crystal & symmetry & case & functional & remark & result \\
\hline
Al3Ir & P63/mmc & free-standing 1.16 nm thick (0001) film, 9 atomic layers, both faces Al-terminated and cut 1.32 Å above the next Al/Ir layer, 300 K, current along [11-20] & PBEsol on rescaled r2SCAN geometries & not checked against measurements & conductance per unit width in the ballistic limit 5.87 G₀/nm; specific ballistic conductance G_b/A 0.392 ×10¹⁵ S/m²; ratio of ballistic conductance per cross-sectional area to that of the bulk 1.46; electrical conductivity normalized to the bulk value for the same constant relaxation time 1.68; G↑/(G↑ + G↓) in the ballistic limit (↑ = majority spin) 67 % \\
hydrolysis of the Hf–O bond in the HfO₂ cluster model Hf(OH)₃-OHf(OH)₃ by H2O in aqueous solution & - & 2 extra explicit H2O, pure water, hydrolysis reaction & B3LYP-D4/C-PCM & this method missed its lab check; the metal has fewer neighbors than in many solids, so may react far more easily than its film; the metal may hold too few waters; ωB97M-V's barriers on metals are below measured ones; forms with a further bridge, which can be much lower, were left out & Gibbs free energy increase at 25 °C between the two points that define the ωB97M-V barrier 45.5 kJ mol⁻¹ \\
a-GaZnO (Ga:Zn = 1:2) & - & O atom (of a hydroxyl; neighbours Ga at 1.94 Å (which has 5 O), Ga at 2.03 Å (6 O), Zn at 2.10 Å (4 O); H at 0.973 Å; 0.97 Å from the defect) at interstitial H (charge +1; as a hydroxyl; nearest metals Ga at 2.5 Å, Zn at 2.6 Å, Zn at 2.7 Å, Ga at 2.8 Å and Zn at 3.0 Å), broadening = 1 eV, energy calibrated to expt. ZnO peak & r2SCAN with a full core hole & such values missed their lab check; a learned potential made the glass; includes a lasting rearrangement of the glass & O K-edge absorption threshold (taken at a cross-section of 0.25 Mb) 534.15 eV; center of gravity of the O K-edge absorption from 528 to 548 eV 540.01 eV; energy of the 1st of 3 peaks in the oxygen K-edge X-ray absorption spectrum 536.3 eV; O K-edge XAS peak position (peak 2 of 3) 541.1 eV; energy position of peak 3 of 3 in the O K-edge absorption spectrum 543.9 eV \\
H-terminated Si(111) (one H per surface Si) after addition of 5.2 HCl per nm² & - & recoil ejection of H from the surface, PKA: H with 1 H–Si bond to the surface, depth from topmost atom: 2.27 Å, direction: outward normal, cell: 1.15 nm², temperature: 0 K & RPBE on r2SCAN geometries & the same calculation in r2SCAN missed its lab check on differences between elements' cohesive energies & single-point removal energy of neutral H with no geometry optimization 3.55 eV \\
Se vacancy near the amorphous Al₂O₃/monolayer WSe₂ interface & - & 1.5 Å into the monolayer WSe2 from interface 2, at a site bonded to 3 W, Fermi level at the VBM of monolayer WSe2, against trigonal Se & r2SCAN+rVV10 & one site in one model; not converged with the cell's size; not checked against measurements & defect formation energy in charge state -2 5.64 eV \\
bare Au(111) following oxygen adsorption, 1.1 × 10¹⁴ cm⁻² O added & - & removal of one surface atom as Au(g), simulation cell with a 0.87 nm² cross-section parallel to the surface & r2SCAN+rVV10 & not checked against measurements; an upper bound & lowest removal energy found among the sites, with any ligands supplied by the surface 4.81 eV \\
bare Cu(100) & - & ordered monolayer of the phosphonic acid C6H6F9O3P (R-PO(OH)2 → RPO3H* + ½ H2, R = 1H,1H,2H,2H-perfluorohexyl), 2.63 molecules per nm², 1 per cell & BEEF-vdW on rev-vdW-DF2 geometries & not checked against measurements & grafting energy per molecule from the vapour onto the ungrafted surface (favourable when negative) -1.53 eV; work function of the bare surface 4.73 eV \\
reaction Ir(C2H4)2(acac)* → Ir(C2H4)2* + acac* on Ir(111) precovered with 15.5 Zn per nm² & - & 1.61 nm² cell, acac: acetylacetonate & harmonic transition-state theory on rev-vdW-DF2 & this method missed its lab check on clean surfaces' barriers; the barrier may be far too high, as the path may not begin at the reactant's lowest pose; the saddle is mainly another motion than the bond's breaking; may be too fast, as any rise to the separated fragments isn't counted & base-10 logarithm of the forward reaction rate constant in s⁻¹ at 200 °C 6.2; base-10 logarithm of the forward reaction rate constant in s⁻¹ at 300 °C 7.2; base-10 logarithm of the forward reaction rate constant in s⁻¹ at 400 °C 8.0; log10 of the fraction of gas-phase collisions with the surface that lead to reaction at 300 °C -4.2 \\
(111)-oriented germanium in which every top surface atom carries one H atom & - & etch step (*Ge)GeH3 + H2O(g) → *GeH + GeH3(OH)(g) (H2O breaking the last Ge-Ge back bond), computational cell spanning 1.25 nm² in the surface plane & transition-state theory on rev-vdW-DF2//r2SCAN+rVV10 & r2SCAN+rVV10 missed its lab check on barriers & log10 of the elementary-step rate per free surface site in s⁻¹ from the gas at p = 1 Torr and T = 25 °C -21.3; log10 of the elementary-step rate per free surface site in s⁻¹ from the gas at p = 1 Torr and T = 250 °C -11.5; log10 of the elementary-step rate per free surface site in s⁻¹ from the gas at p = 1 Torr and T = 600 °C -6.1 \\
amorphous In-Ga oxide (In:Ga = 1:2) & - & O atom (bonded to 2 In and 1 Ga; 2.90 Å from the defect) at an O vacancy holding one H (charge +1; as H on metal; the missing O was bonded to 2 In and 1 Ga; nearest metals Ga at 1.7 Å, In at 2.1 Å, In at 2.3 Å, Ga at 3.4 Å and Ga at 3.5 Å) & DFT (r2SCAN) & such values missed their lab check; a learned potential made the glass & ¹⁷O QCC (C_Q) 4.74 MHz; asymmetry parameter of the nuclear quadrupole interaction 0.52 \\
O interstitial in amorphous InGaZnO₄ & - & site average & HISS + transition-state theory with r2SCAN prefactors & a learned potential made the glass; not checked against measurements; it may sooner change its charge at most sites; a lower hop is often missed & log10(rate/s⁻¹) of O-O bond migration to a new O pair, lowest barrier, q = 0, T = 100 °C -9.2; log10(rate/s⁻¹) of O-O bond migration to a new O pair, lowest barrier, q = 0, T = 250 °C -2.9; log10(rate/s⁻¹) of O-O bond migration to a new O pair, lowest barrier, q = 0, T = 400 °C 0.6 \\
aqueous species Fe(C₂H₇NO)₂(H₂O)₂²⁺ & - & octahedral, quintet, ligand bound by 2 alcohol OH and 2 amine N, protonated at coordinated alcohol O ×2; ligand, in any protonation state: ethanolamine & B3LYP-D4/C-PCM with no outer waters & - & harmonic frequency of the highest-energy normal mode 3835 cm⁻¹ \\
Se2 W1 & - & W PKA, 2H, PKA with 6 Se neighbours, 150 atoms, T = 0 K, r2SCAN+rVV10 lattice, direction [-0.32 1 -0.68 -0.47], 16° from the closest bond vector, passing 0.7 Å from the Se atom 2.4 Å ahead & r2SCAN molecular dynamics & not checked against measurements; the damage lies in a narrow window, as a stronger kick left none & threshold displacement energy for any permanent damage 28.4 eV \\
monoclinic ZrO₂ & P2₁/c, no. 14 & pair made of C at the O position and La at the Zr position, charge +3, at a 3-fold site of O, C1 symmetry, local vibrational mode: the 3rd highest of 3 & DFT (r2SCAN) & its lab check passed, but had no case like this; the structure may be metastable in r2SCAN & harmonic isotope shift ν(¹³C) − ν(¹²C) for substitution of the defect C atom -5.2 cm⁻¹ \\
a-GaZnO (Ga:Zn = 5:1) & - & O atom (neighbours Ga at 1.84 Å (which has 4 O), Ga at 1.88 Å (5 O), Ga at 1.93 Å (5 O)), defect-free quenched configuration #8, spectral broadening 1 eV, measured ZnO peak used as the energy calibration standard & r2SCAN with a full core hole & not checked against measurements; a learned potential made the glass & peak absorption cross section at the oxygen K edge (1st peak out of 2) 1.10 Mb; peak absorption cross section at the oxygen K edge (2nd peak out of 2) 0.97 Mb \\
amorphous multicomponent oxide with In, Ga and Zn cations in a mole ratio of 1:3:6 & - & O atom (bonded to 1 Ga and 2 Zn; 3.61 Å from the defect) at an O vacancy holding one H (charge +1; as H on metal; the missing O was bonded to 2 Ga and 1 Zn; nearest metals Ga at 1.8 Å, Ga at 1.8 Å, Zn at 2.6 Å, Zn at 3.2 Å and Ga at 3.4 Å) & LAK on r2SCAN geometries & such values missed their lab check; a learned potential made the glass & ¹⁷O QCC (C_Q) 3.92 MHz \\
amorphous SiO₂ slab bearing 4.1 OH per square nanometer of surface & - & band of the Si-O stretch of OH bonded to Si (mixed with the motion of the slab's own bonds; the lower in wavenumber of 2 such; one mode per cell) at the reacting site before the step O-H* + O-HfI3* → (O)2HfI2* + HI (earlier: HfI4 binds at O-H and loses I as HI), cell covering 1.5 square nanometres & rev-vdW-DF2 & not checked against measurements; one small patch, and a learned potential made the glass & infrared intensity per cell for polarization perpendicular to the surface 17 km/mol \\
amorphous multicomponent oxide with In, Ga and Zn cations in a mole ratio of 5:1:6 & - & 36 Zn atoms, defect-free quenched configuration #6 & DFT (r2SCAN) & such values missed their lab check; a learned potential made the glass & all-site mean magnitude of C_Q (eQV_zz/h) for ⁶⁷Zn 21.1 MHz; average absolute ⁶⁷Zn NQCC (C_Q) across the 31 sites bonded to 4 O atoms 21.7 MHz; average absolute ⁶⁷Zn NQCC (C_Q) across the 5 sites bonded to 5 O atoms 17.4 MHz \\
gas-phase silylation reaction MoOF₄ + SiHCl₃ → MoO(SiCl₃)F₃ + HF & - & - & PW6B95-D3(BJ)//ωB97X-D3(BJ) (ωB97X-V for some structures) & not checked against measurements & 298 K activation enthalpy for the singlet channel measured from the separated-reactant asymptote 193.4 kJ mol⁻¹ \\
short-circuited V(001)/KNbO₃(001)/V(001) capacitor with a tetragonal P4mm film & - & 16 cation planes thick, ending in NbO2 below and KO above, bcc V strained to fit the film, abrupt single-domain model, polarized away from the top interface, planes counted from the interface that the polarization points away from & r2SCAN+rVV10 & not checked against measurements; the electrode is strained by up to 5.8% & polar cation–anion offset (out of plane, cation plane no. 13) 0.10 Å; polar cation–anion offset (out of plane, cation plane no. 14) 0.13 Å; polar cation–anion offset (out of plane, cation plane no. 15) 0.08 Å; polar cation–anion offset (out of plane, cation plane no. 16) 0.04 Å \\
CuInP2S6-type monolayer of CuGaP2S6 in its polar form & - & the polar form is taken with its dipole pointing up, doped by two symmetric gates, carriers at 300 K, atoms held fixed, steps are vacuum above minus below, each extrapolated to the plane midway between the outermost atoms & r2SCAN+rVV10 & not checked against measurements & potential step at a hole density of 10×10¹³ cm⁻² 533.9 mV; potential step at a hole density of 3×10¹³ cm⁻² 508.2 mV; potential step at a hole density of 1×10¹³ cm⁻² 489.4 mV; electrostatic potential step Δφ in the undoped limit 472.3 mV; Δφ (1×10¹³ electrons/cm²) 462.7 mV; Δφ (3×10¹³ electrons/cm²) 443.9 mV \\
monoclinic HfO₂ & P2₁/c, no. 14 & pair made of In at the Hf position and Nb at the Hf position, spin-polarized, total moment 1 μB at charge state -1 and 2 μB at charge state -2, not the lowest-energy structure but a metastable one at charge state -1 & HISS & the pair isn't bound at some charges; such values missed their lab check & vertical PL energy, conduction band electron captured by the defect at q = -1 0.29 eV; E_opt (vertical), electron photoionization to the conduction band from charge -2 2.28 eV \\
tetragonal SrTiO₃ & I4/mcm, no. 140 & Ti vacancy defect, μ_tot(q = -3) = 1 μB, μ_tot(q = -4) = 0 μB & hybrid DFT (HSE06) & one charge is never the lowest (negative U); depends on the cell's size; may include a distortion of the host itself; from an extrapolated curve; such barriers missed their lab check, and real ones can be far lower & E_b (Marcus), electron capture, q = -3 0.21 eV; hole capture barrier E_b (classical, CCD, initial charge state q = -4) 0.16 eV; E_b (Marcus), hole capture, q = -4 0.18 eV \\
amorphous multicomponent oxide with In, Ga and Zn cations in a mole ratio of 3:2:1 & - & O atom (neighbours Ga at 1.88 Å (which has 4 O), Ga at 1.88 Å (4 O), Ga at 2.05 Å (5 O)), defect-free quenched configuration #3, spectral broadening 1 eV, measured ZnO peak used as the energy calibration standard & r2SCAN with a full core hole & such values missed their lab check; a learned potential made the glass & O K-edge absorption threshold (taken at a cross-section of 0.25 Mb) 532.53 eV; center of gravity of the O K-edge absorption from 528 to 548 eV 538.73 eV; energy of the 1st of 2 peaks in the oxygen K-edge X-ray absorption spectrum 534.1 eV; O K-edge XAS peak position (peak 2 of 2) 538.2 eV \\
protonolysis reaction MoO(NH₂)₂Cl₂(g) + NH₃(g) → MoO(NH₂)₃Cl(g) + HCl(g) & - & - & PW6B95-D3(BJ)//ωB97X-D3(BJ) & the same calculation in ωB97M-V missed its lab check on transition metals' reaction enthalpies & enthalpy of reaction at 298 K 39.8 kJ mol⁻¹ \\
w-AlN & - & Y at the Al position, charge +1, spin 1/2, about Cs symmetry, nucleus: Al with 4 N at 1.86 to 1.90 Å, 5.27 Å from the atom with the most spin, mean of 2 alike & PBEsol on HSE06 geometries & - & e²qQ/h of ²⁷Al 2.35 MHz; N↑ − N↓ in the atom's Voronoi cell 0.000 electrons \\
a Ge dangling bond (backed by three Ge) near the interface of GeO2 on Ge(001) & - & 0.9 Å into the Ge from interface 1, total charge 0, reaction: Ge-H + NH3 → Ge-NH2 + H2 & RPBE & one path at one site in one model; a route with other bond changes is lower; an end point may not be fully relaxed; not checked against measurements & forward energy barrier 1.78 eV; activation energy of the reverse reaction 1.65 eV \\
Mo(110)/a-SiO₂/Mo(110) stack with 1.8 extra O atoms per nm² & - & Mo atom (bonded to 1 F at 2.14 Å, 1 O at 2.22 Å and 8 Mo at 2.65 to 3.17 Å; bonded to the added F; in the electrode's outer plane) at interstitial F (1.7 Å into the amorphous SiO2 from the electrode's outer plane) in a stack & r2SCAN ΔSCF & atoms' shifts narrowly missed their lab check; one small model of the interface; the stack has a lower, rebuilt form & Mo 3d BE shift vs. the same atom without the defect 0.27 eV \\
polar Pca2₁ Hf₀.₅Zr₀.₅O₂ containing Gd on 12.5% of cation sites together with compensating O-site vacancies on 3.12% of O sites & - & ε_xx = ε_yy = 0% referred to the polar phase's (001) plane, this phase's own lowest-energy orientation, one SQS realization, Hf₁₄Zr₁₄Gd₄O₆₂ & DFT (LDA) & not checked against measurements & min(a_pc, b_pc, c_pc) 5.044 Å; intermediate pseudocubic lattice parameter 5.088 Å; longest pseudocubic lattice constant 5.206 Å \\
chlorine-on-oxygen substitutional defect in In₂O₃ (amorphous) & - & O site originally coordinated by four In atoms at 2.09, 2.14, 2.21 and 2.27 Å & HISS & a learned potential made the glass; not checked against measurements; one site in one model; a lower form of another sort isn't counted & Fermi level, counted upwards from the conduction band minimum, at which the ion takes two electrons and parts into a neutral O vacancy and a distant ion (charge +1) 0.34 eV \\
bare Rh(111) slab & - & Cl atom (bonded to Si, and to Rh of the surface; one of 2 alike) of intact adsorbed SiMeCl3, θ = 1.01 nm⁻² & RPBE ΔSCF on r2SCAN+rVV10 geometries & not checked against measurements; at best metastable, as a reacted form is lower & core-level Cl 2p3/2 binding-energy shift (relative to Cl bonded to Si in gaseous SiMeCl3, after adding the adsorbate-free surface's work function) -1.06 eV \\
amorphous multicomponent oxide with In, Ga and Zn cations in a mole ratio of 1:2:1 & - & In atom (bonded to 5 O; 2.58 Å from the defect) at an O vacancy holding one H (charge +1; as H on metal; the missing O was bonded to 1 In and 2 Ga; nearest metals Ga at 1.7 Å, In at 2.7 Å, Ga at 2.9 Å, Ga at 3.0 Å and Zn at 3.1 Å) & DFT (r2SCAN) & such values missed their lab check, which had only other elements; a learned potential made the glass & C_Q(¹¹⁵In) 314 MHz; asymmetry parameter of the nuclear quadrupole interaction 0.17 \\